## triclinic C6H23N3NiO7Se (P-1)
vdW-DF-cx results
computed band gap: 1.02 eV

## tetragonal TiPt2Al (P4/mmm)
r²SCAN results
volume: 14.8 A^3/atom

## tetragonal Au2Cu2O3 (I41/amd)
HSE06 results
remark: doubtful
net magnetic moment μ: 0.29 μ_B/atom

## monoclinic Sr6SSe3Te2 (C2/m)
r²SCAN results
volume: 32.7 A^3/atom

## triclinic C28H12F4N4O2S2 (P-1), pressure: 4 GPa
HSE06+D3(BJ) results
remark: doubtful
effective mass of electrons: 1.20 m_e

## orthorhombic AgPAsN (I212121)
r²SCAN results
volume: 16.7 A^3/atom

## tetragonal BeCu2GeS4 (I-4), -1% isotropic strain within the (001) plane
r²SCAN results
computed band gap: 1.34 eV

## Zr2TiBi (Cmcm)
r²SCAN results
remark: doubtful: it relaxed to a cell whose proportions differ from the given one's by over 8%
volume: 22.9 A^3/atom